[rev-vdW-DF2] dissociation of adsorbed Mo(NH)F into adsorbed MoNF and H on Mo/N-terminated β-Mo2N(001) (remark: this method missed its lab check): activation energy (E_a) relative to the adsorbed reactant state = 1.18 eV
[r²SCAN+rVV10//rev-vdW-DF2] the reaction CHNH* → CH* + NH* on Mo(321) (remark: the same calculation in rev-vdW-DF2 missed its lab check): activation energy (E_a) relative to the adsorbed reactant state = 0.60 eV
[RPBE//rev-vdW-DF2] CH3C(O)CHCHC(CC)CC* → CH2C(O)CHCHC(CC)CC* + H* on Ru(10-11) (remark: the barrier may be far too high, as the path may not begin at the reactant's lowest pose): activation energy (E_a) relative to the adsorbed reactant state = 0.91 eV
[rev-vdW-DF2] the reaction CO2* → CO* + O* on Al/Ni-terminated NiAl(110) precovered with 8.5 CO per nm², 0.94 nm² cell (remark: this method missed its lab check on clean surfaces' barriers; the surface itself rearranges): activation energy (E_a) relative to the adsorbed reactant state = 0.97 eV, reverse reaction barrier with respect to separately adsorbed products = 1.28 eV, energy of the activated complex relative to the reactant in the gas phase = 0.77 eV
[rev-vdW-DF2] MoCl5(ads) → MoCl4(ads) + Cl(ads) on tetragonal MoSi2(112) (Si termination, Si precoverage 16.9 nm⁻²), supercell area of 1.24 nm² (remark: this method missed its lab check on clean surfaces' barriers; the surface itself rearranges; the layer rearranges into a lower form than its reference; the layer has a lower arrangement that the search missed; counts from the reactant's rearranged layer; the top may be too high, as its layer is in a higher form than the reactant's): activation energy (E_a) relative to the adsorbed reactant state = 0.47 eV
[RPBE//rev-vdW-DF2] CH3OH* → CH3O* + H* on Co(0001): activation energy (E_a) relative to the adsorbed reactant state = 0.97 eV, energy of the activated complex relative to the reactant in the gas phase = 0.97 eV
[optB88-vdW//rev-vdW-DF2] the reaction cyclo[CH2CH2CHCHCH]* → CpH* + H* on Al-terminated γ-TiAl(110) (remark: the same calculation in rev-vdW-DF2 missed its lab check): activation energy (E_a) relative to the adsorbed reactant state = 0.97 eV
[r²SCAN+rVV10//rev-vdW-DF2] the reaction HfNCl3* → HfNCl2* + Cl* on Hf/N-terminated HfN(100) (remark: the same calculation in rev-vdW-DF2 missed its lab check; the program warned about an electronic state): activation energy (E_a) relative to the adsorbed reactant state = 0.69 eV